DFT results

Cd$_{2}$Zn$_{5}$HgS$_{2}$Te$_{6}$ in Amm2, #38 by r²SCAN → energy of mixing from CdHg3STe3 and CdZn3STe3 in the Pmm2 structure 2.789 meV/atom
Cd2Zn3Hg3S2Te6 in C2 by TPSSh (remark: doubtful: it includes the strain energy of another functional's geometry) → energy of mixing from CdHg3STe3 and CdZn3STe3 in the Pmm2 structure 1.368 meV/atom